Calculated properties

amorphous In-Ga oxide (In:Ga = 1:2), O atom (bonded to 2 In and 1 Ga; 2.90 Å from the defect) at an O vacancy holding one H (charge +1; as H on metal; the missing O was bonded to 2 In and 1 Ga; nearest metals Ga at 1.7 Å, In at 2.1 Å, In at 2.3 Å, Ga at 3.4 Å and Ga at 3.5 Å) / HSE06 on r2SCAN geometries (remark: such values missed their lab check; a learned potential made the glass) / ¹⁷O NMR quadrupolar coupling parameter C_Q 5.02 MHz
non-crystalline Mo45Si30O25, quenched from the melt / DFT (PBEsol) (remark: its elements have begun to separate, so it may depend on the cell's size; a learned potential made the glass) / density 6.74 g/cm³
gaseous MnCp(CO)(OH2), name: aqua(carbonyl)(cyclopentadienyl)manganese / binary-encounter-Bethe (BEB) theory on Hartree-Fock orbitals with an ωB97M-V threshold (remark: not checked against measurements; a ground state's spin is unsure) / electron collisional ionisation rate coefficient in a Maxwellian plasma with kT_e = 2 eV 1.4e-15 m³/s / electron collisional ionisation rate coefficient in a Maxwellian plasma with kT_e = 3 eV 6.7e-15 m³/s / electron collisional ionisation rate coefficient in a Maxwellian plasma with kT_e = 5 eV 3.1e-14 m³/s / electron collisional ionisation rate coefficient in a Maxwellian plasma with kT_e = 10 eV 1.4e-13 m³/s
surface-hydroxylated anatase TiO2(001) (4.7 OH_t/nm²), surface Ti atom (bonded to 6 O; 1.4 Å below the adsorbate-free surface's top heavy atom) beside reacted XeF2 (split into Xe (with no bond to the surface) and 2 × F (on Ti)), surface concentration Γ = 0.78 nm⁻² / PBEsol ΔSCF on r2SCAN+rVV10 geometries (remark: its lab check passed, but had no case like this; the real surface's full reconstruction is left out; its calibration, in a metal, may not carry over; other products may be lower; less sure for a transition metal in a compound) / binding energy Eb of the titanium 2p3/2 level with respect to the vacuum level of the surface without adsorbates (calibrated to one measured line) 462.77 eV
product complex of the gas-phase ligand exchange Ir(acac)(cod) + Al(CH3)2Cl → Ir(cod)Cl + Al(acac)(CH3)2, singlet; acac: acetylacetonate, cod: 1,5-cyclooctadiene / PW6B95-D3(BJ)//ωB97X-D3(BJ) (remark: not checked against measurements) / ΔH_298 with respect to the isolated reactants -172.5 kJ/mol
the gas-phase abstraction Co(acac)2 + Cl → Co(CH3C(O)CHC(CH2)O)(acac) + HCl, acac: acetylacetonate / transition-state theory with Eckart tunneling on PBE0-D3(BJ)//ωB97X-D3(BJ) (remark: not checked against measurements) / log₁₀ of the second-order rate constant (cm³ molecule⁻¹ s⁻¹) in the infinite-pressure limit at 100 °C -9.4 / log₁₀ of the second-order rate constant (cm³ molecule⁻¹ s⁻¹) in the infinite-pressure limit at 200 °C -9.4 / log₁₀ of the second-order rate constant (cm³ molecule⁻¹ s⁻¹) in the infinite-pressure limit at 300 °C -9.4 / log₁₀ of the second-order rate constant (cm³ molecule⁻¹ s⁻¹) in the infinite-pressure limit at 400 °C -9.4
Si(100)-(2×1), with one Cl on each dimer atom, one impact of a neutral 50 eV Ar atom, incident at 55° from the normal, on a line that passes 0.91 Å from Cl 1.9 Å above the top and 1.65 Å from Si 1.2 Å below the top, slab at 0 K, depths below the host's highest atom, negative above it / r2SCAN molecular dynamics (remark: one trajectory, not a mean) / ΔE_pot at 0.8 fs -0.01 eV / ΔE_pot at 5 fs -0.01 eV / ΔE_pot at 9.2 fs 0.01 eV / ΔE_pot at 13.4 fs 0.02 eV / ΔE_pot at 17.6 fs 0.02 eV / ΔE_pot at 21.7 fs 0.12 eV
aluminum nitride, Ir substituting for Al (Ir_Al), charge -2, spin 1, about C3v symmetry, nucleus: Al with 4 N at 1.83 to 1.93 Å, 3.09 Å from the atom with the most spin, mean of 6 alike / PBEsol on HSE06 geometries (remark: the isotropic part lacks core polarization) / isotropic hyperfine parameter a for ²⁷Al -1.44 MHz / ²⁷Al dipolar hyperfine coupling b (A∥ = a_iso + 2b) 0.63 MHz
tungsten carbide (P-6m2), solute Au atoms, chemical-potential range limited by precipitation of the pure elements or by vacancies forming spontaneously, without other compounds as competing phases / optB86b-vdW on r2SCAN geometries (remark: the same calculation in r2SCAN missed its lab check; this route is in doubt) / activation energy for C-vacancy-mediated diffusion at equilibrium under W-rich conditions, referenced to the most stable site 8.91 eV / equilibrium activation energy for diffusion by the C vacancy mechanism, relative to its most stable site (C-rich limit) 10.38 eV
reaction 13 Al(C2H5)3(g) + 5 Ni(CH2CHCH2)2(g) → Ni5Al3(s) + 10 Al(CH2CHCH2)(C2H5)2(g) + 19/2 C2H4(g) + 19/2 C2H6(g) / rev-vdW-DF2 (remark: this method missed its lab check, putting depositions too far uphill) / reaction energy (electronic) -7.71 eV / ΔG_rxn (200 °C, each gas at 1 bar) -14.02 eV / ΔG_rxn (300 °C, each gas at 1 bar) -15.30 eV / ΔG_rxn (400 °C, each gas at 1 bar) -16.52 eV
Pt dissolved interstitially in amorphous silicon nitride SiN:H with 20% H, q = -1, midgap Fermi level, mean over the most stable site in each supercell / HSE06 on r2SCAN geometries (remark: not checked against measurements; the glass is a bond-switching model; the glass settled further in some cells; charge or spin leaves the guest in some cells) / incorporation energy relative to an isolated Pt atom -3.55 eV
reaction Co(Me-amd)2* + H* → Co(Me-amd)* + HMe-amd* on Si-terminated CoSi2(111) precovered with 8.1 H per nm², 1.49 nm² cell, HMe-amd: N,N'-dimethylacetamidine, Me-amd: N,N'-dimethylacetamidinate / rev-vdW-DF2 (remark: the layer has a lower arrangement that the search missed) / length of the breaking Co-N bond in the transition state 2.12 Å / transition-state N–H distance for the bond being formed 1.33 Å / magnitude of the imaginary frequency at the transition state in the rigid-slab approximation 988 cm^-1 / Q_ads^TS (Bader, net) -0.92 e / ΔZPE‡ (forward) -0.07 eV
otherwise clean Ge(001)-2×1, reaction GeH2* → GeH* + H* (decomposition of an adsorbed fragment; the group's H moves to a surface Ge atom that is bonded to its site) bridging neighbouring atoms of two dimers in one row (Ge and Ge), 2.56 nm² cell / HSE06-D3(BJ)//r2SCAN+rVV10 (remark: not checked against measurements; other bonds change too; the surface rearranged as it relaxed) / net energy change on reaction, ΔE -0.52 eV
amorphous InGaZnO_x (In/Ga/Zn molar ratio 5/1/3), O atom (bonded to 3 In and 1 Zn; 3.43 Å from the defect) at an O vacancy with one H 2.5 Å away (charge -1; as H on metal; the missing O was bonded to 3 In and 1 Zn; the metals nearest to the vacant site are In at 1.6 Å, In at 1.8 Å, Zn at 2.7 Å, In at 2.7 Å and In at 3.3 Å) / HSE06 on r2SCAN geometries (remark: such values missed their lab check; a learned potential made the glass; metals trap two of the electrons, and in HSE06 such forms are almost never as stable as charge +1) / ¹⁷O NMR quadrupolar coupling parameter C_Q 2.39 MHz
a Si dangling bond (backed by two Si and one O) near the interface of Al2O3 on Si(001), 0.6 Å into the Si from interface 2, the lower (001) face of Si against Al2O3, total charge 0, reaction: Si• + HCl → Si-Cl + H / DFT (r2SCAN) (remark: one path at one site in one model; the released atom ends up bonded, not free; an end point may not be fully relaxed; more than one step, with one saddle converged; the path dips below its end; not checked against measurements) / reverse energy barrier 1.37 eV
N vacancy near the interface of Si3N4 deposited on the polar faces of Al0.25Ga0.75N, 3.4 Å into the amorphous Si3N4 from interface 1, the metal face, (0001), of Al0.25Ga0.75N against Si3N4, total charge +1, reaction: the N vacancy + H2 → 2 H on its cations / hybrid DFT (HSE06) (remark: one path at one site in one model; not checked against measurements) / activation energy of the forward reaction 0.78 eV / reverse energy barrier 1.70 eV / reaction energy, ΔE -0.92 eV